| Crystal | Space group | Functional | Result |
|---|---|---|---|
| Mg2NbN3 (magnesium niobium nitride) | #15 | r2SCAN | lattice thermal conductivity along the most conductive direction at 300 K (BTE, r2SCAN) 31.97 W/m-K; κ_L(isotopically pure)/κ_L(natural) − 1 (r2SCAN, 300 K) 1.27 % |
| intermetallic SrCaSn (201) | #62 | r2SCAN | specific surface energy 0.73 J m⁻² |
| intermetallic WMo | #227 | r2SCAN | magnetization M 0.00 Bohr magnetons per atom |
| HgCu2SiSe2S2 | #5 | r2SCAN | calculated band gap 0.44 eV |